Simulation summary

When Sc2Pd2In (Immm) is calculated with r2SCAN meta-GGA, the resistivity–mean free path product along the worst axis is 42.5 ×10⁻¹⁶ Ω m².

We ran r2SCAN meta-GGA on Ba2AuIn (P4/mmm) and found that its resistivity–mean free path product along the worst axis is 47.3 ×10⁻¹⁶ Ω m².